methylated amorphous SiO₂ as a model for SiOCH, with 2.8 Si–CH₃ nm⁻² and 1.4 OH nm⁻², SiHCl3 adsorbed, lateral cell area: 1.45 nm² by transition-state theory on HSE06-D3(BJ)//r2SCAN+rVV10 (remark: not checked against measurements; one patch of a glass that a learned potential made; the slab may have a lower form) => Arrhenius activation energy of molecular desorption (250 °C) 0.52 eV, log10 of the rate constant of molecular desorption in s⁻¹ (150 °C) 9.7, log10 of the rate constant of molecular desorption in s⁻¹ (250 °C) 10.9, log10 of the rate constant of molecular desorption in s⁻¹ (350 °C) 11.7, log10 of the rate constant of molecular desorption in s⁻¹ (450 °C) 12.3
dissociation of adsorbed NiCl₂ into adsorbed NiCl and an adsorbed Cl atom on Ni-terminated δ-Ni₂Si(100) (axes b < a < c) by optB88-vdW//rev-vdW-DF2 (remark: the same calculation in rev-vdW-DF2 missed its lab check) => activation barrier from the adsorbed reactant 0.24 eV, energy of the transition state relative to the gas-phase reactant -3.55 eV
bare Cu(111), surface Cu atom (bonded to H and 9 Cu; level with the adsorbate-free surface's top heavy atom; one of 3 alike) beside reacted Ge2H6 (split into Ge2H5 (on Cu) and H (on Cu)), coverage 1.14 per nm² by RPBE ΔSCF on r2SCAN+rVV10 geometries (remark: its lab check passed, but had no case like this; other products may be lower) => core-level Cu 2p3/2 binding energy (from the Fermi level, calibrated to one measured line) 932.75 eV, core-level Cu 2p3/2 binding-energy shift (relative to the substrate's own line) -0.06 eV
B2 TiRu [Pm3̄m], r2SCAN-optimized geometry by PBEsol + Boltzmann transport with a constant mean free path (remark: the same calculation in r2SCAN missed its lab check) => ordinary weak-field Hall coefficient at 295 K (negative if electron-like) 1.98 ×10⁻¹⁰ m³/C